Calculated properties

1. α-cristobalite SiO2(101) slab with single (Q3) silanols at a coverage of 4.9 nm⁻², C atom (bonded to 3 H and C; one of 5 alike) of intact adsorbed Ta(OEt)5, adsorbate coverage of 0.61 per nm²: PBEsol ΔSCF on r²SCAN+rVV10 geometries (remark: its lab check passed, but had no case like this) BE(C 1s) relative to E_vac of the surface prior to adsorption (single-line experimental calibration) 289.99 eV
2. 2×1-reconstructed Si(100) slab with both atoms of every dimer singly H-terminated, C atom (in C9H24HfN3; bonded to 2 H, N and C; one of 3 alike) of the adsorbed product of the step Si-H* + Hf(NEtMe)4 → Si-Hf(NEtMe)3* + HNEtMe, adsorbate coverage of 0.85 per nm²: r²SCAN ΔSCF on r²SCAN+rVV10 geometries (remark: its lab check passed, but had no case like this; the product may have lower forms) BE(C 1s) relative to E_vac of the surface prior to adsorption (single-line experimental calibration) 290.80 eV
3. Si0.5Ge0.5(100)-(2×1), with one H on each dimer atom, C atom (in C4F6; bonded to 2 F and C, and to Ge of the surface) of reacted hexafluorobutadiene (inserted into a surface Ge-Si bond), coverage 0.82 per nm²: PBEsol ΔSCF on r²SCAN+rVV10 geometries (remark: its lab check passed, but had no case like this; one random arrangement of the alloy; other products may be lower) BE(C 1s) relative to E_vac of the surface prior to adsorption (single-line experimental calibration) 293.41 eV
4. uncovered (111) face of rhodium, C atom (bonded to 2 H and C, and to Rh of the surface; one of 2 alike) of intact adsorbed C2H4, adsorbate coverage of 1.01 per nm²: RPBE ΔSCF on r²SCAN+rVV10 geometries E_B(C 1s) (E_F = 0, calibrated to one experimental line) 283.80 eV
5. clean TiN(100) slab, C atom (bonded to 3 H and C) of intact adsorbed EtCOOH, adsorbate coverage of 0.86 per nm²: PBEsol ΔSCF on r²SCAN+rVV10 geometries (remark: its lab check passed, but had no case like this; at best metastable, as a reacted form is lower; the hole is probably overscreened in this small cell; a charge-transfer final state, so the main line may lie higher) E_B(C 1s) (E_F = 0, calibrated to one experimental line) 286.64 eV
6. gaseous diethylzinc (ZnEt2), C atom (bonded to 2 H, C and Zn; one of 2 alike), isolated molecule: r²SCAN ΔSCF on r²SCAN+rVV10 geometries (remark: its lab check passed, but lacked some of these elements) C 1s core-electron binding energy (CEBE) relative to vacuum after calibration to a single measured line 289.46 eV, ΔBE(C 1s) vs. gas-phase CH4 (reference C bonded to 4 H) -1.39 eV, initial-state term of ΔE_B(C 1s) relative to C attached to 4 H in CH4 gas -0.08 eV, final-state component ΔE_final of the C 1s shift from C bonded to 4 H in CH4 gas -1.31 eV
7. uncovered (111) face of iridium, C atom (in CH2; bonded to 2 H, and to 2 Ir of the surface) of the adsorbed product of the step Me* → CH2* + H* (earlier: Me is adsorbed alone), adsorbate coverage of 0.98 per nm²: r²SCAN ΔSCF on r²SCAN+rVV10 geometries (remark: the product may have lower forms) E_B(C 1s) (E_F = 0, calibrated to one experimental line) 283.02 eV
8. Mo(110)-(2×1) with 0.5 ML of O in threefold hollow sites, C atom (in CH3AlCl; bonded to 3 H and Al) of reacted AlMe2Cl (split into CH3AlCl (on Mo and O) and CH3 (on Mo)), adsorbate coverage of 0.89 per nm²: RPBE ΔSCF on r²SCAN+rVV10 geometries (remark: its lab check passed, but had no case like this; other products may be lower; the hole is probably overscreened in this small cell) E_B(C 1s) (E_F = 0, calibrated to one experimental line) 284.18 eV
9. clean monoclinic HfO2(-111) surface, C atom (in C4H10N; bonded to 3 H and C; one of 3 alike) of reacted SiH2(NHtBu)2 (split into C4H12NSi (on Hf and O) and C4H10N (on Hf)), adsorbate coverage of 0.76 per nm²: r²SCAN ΔSCF on r²SCAN+rVV10 geometries (remark: its lab check passed, but had no case like this; other products may be lower) BE(C 1s) relative to E_vac of the surface prior to adsorption (single-line experimental calibration) 289.94 eV
10. adsorbate-free CoSi2(111) cut to expose an intact Si-Co-Si sandwich layer, C atom (bonded to H and C, and to Si and Co of the surface; one of 2 alike) of intact adsorbed C2H2, adsorbate coverage of 0.91 per nm²: PBEsol ΔSCF on r²SCAN+rVV10 geometries (remark: its lab check passed, but had no case like this) E_B(C 1s) (E_F = 0, calibrated to one experimental line) 283.54 eV
11. gaseous trimethylindium (InMe3), C atom (bonded to 3 H and In; one of 3 alike), one molecule in free space: RPBE ΔSCF on r²SCAN+rVV10 geometries (remark: its lab check passed, but lacked some of these elements) C 1s core-electron binding energy (CEBE) relative to vacuum after calibration to a single measured line 289.33 eV, ΔBE(C 1s) vs. gas-phase CH4 (reference C bonded to 4 H) -1.51 eV
12. gaseous dicobalt hexacarbonyl tert-butylacetylene (CCTBA), C atom (bonded to 2 C and 2 Co), one molecule in free space: RPBE ΔSCF on r²SCAN+rVV10 geometries C 1s core-electron binding energy (CEBE) relative to vacuum after calibration to a single measured line 290.23 eV, ΔBE(C 1s) vs. gas-phase CH4 (reference C bonded to 4 H) -0.61 eV